Simulation summary

compound & case & theory & remark & reactive adsorption energy relative to the gas-phase molecule (negative = exothermic) [eV] \\
\hline
SiH2(NHtBu)2 adsorbed on Ge(100)-(2×1), with one OH and one H on each dimer, and every OH on the same side of the row & coverage 0.39 per nm², reacted: split into SiC8H22N2O (with OH from the surface, unbound) and H (on Ge), 1 Si-H bond opened & HSE06-D3//r²SCAN+rVV10 & not checked against measurements; other products may be lower & -1.69 \\
aniline adsorbed on chlorinated α-Al2O3(0001), with 5.1 terminal Cl and 5.1 bridging OH per nm² & coverage 0.73 per nm², reacted: C6H8N (with H from the surface, unbound) & ωB97M-V//r²SCAN+rVV10 & not checked against measurements; other products may be lower & -1.72 \\
SOCl2 on Si(111) terminated by one H atom per surface Si atom & coverage 0.87 per nm², reacted: split into SOCl (on Si) and Cl (on Si), 1 S-Cl bond opened & HSE06-D3//r²SCAN+rVV10 & not checked against measurements; other products may be lower & -1.07 \\
EtOH adsorbed on bare monoclinic ZrO2(001) & coverage 0.93 per nm², reacted: split into C2H5O (on Zr) and H (on O), 1 O-H bond opened & HSE06-D3//r²SCAN+rVV10 & the surface is metastable, as it has a lower form; other products may be lower & -2.84 \\
F2(ads) on bare β-phase Si3N4(0001) & coverage 0.67 per nm², reacted: split into 2 × F (on Si), 1 F-F bond opened & ωB97M-V//r²SCAN+rVV10 & not checked against measurements; its spin isn't that in which it was relaxed; the surface is metastable, as it has a lower form & -8.41 \\
SiMe3Cl adsorbed on bare diamond(100), with symmetric dimers (2×1) & coverage 0.99 per nm², reacted: split into SiC2H6Cl (on C) and CH3 (on C), 1 Si-C bond opened & ωB97M-V//r²SCAN+rVV10 & the same calculation in r2SCAN+rVV10 missed its lab check; other products may be lower & -3.49 \\
TEGa on the clean Ta(110) surface & coverage 0.81 per nm², reacted: split into GaC2H5 (on Ta), C2H5 (on Ta), C2H4 (on Ta) and H (on Ta), 2 Ga-C and 1 C-H bonds opened & r²SCAN+rVV10 & this method missed its lab check; other products may be lower & -5.32 \\
ZnEt2 adsorbed on bare tetragonal W2N(001), of the β-Mo2N type & coverage 0.68 per nm², reacted: split into Zn (on W) and 2 × C2H5 (on W), 2 Zn-C bonds opened & vdW-DF2 & the same calculation in r2SCAN+rVV10 missed its lab check; the surface is metastable, as it has a lower form; other products may be lower & -2.58 \\
ClF3 adsorbed on bare Ti(0001) & coverage 0.84 per nm², reacted: split into Cl (on Ti) and 3 × F (on Ti), 3 Cl-F bonds opened & rev-vdW-DF2 & the same calculation in r2SCAN+rVV10 missed its lab check; the program warned about an electronic state & -17.91 \\
hexafluoroacetylacetone (enol) adsorbed on hydroxylated bixbyite In2O3(111), with 3.4 bridging OH per nm² & coverage 0.56 per nm², reacted: split into C5HO2F6 (on In) and H (on O), 1 O-H bond opened & RPBE-D3//r²SCAN+rVV10 & not checked against measurements; other products may be lower & -1.23 \\